First-principles data

Calculations on ordered PtZr0.5Ti0.5S2Se2 in C2/m, #12 (with the lattice vectors of Hf2ZrTiS4Se4) with r2SCAN+D3(BJ) (remark: without LO-TO splitting) yield a highest zone-center phonon of 312 cm⁻¹.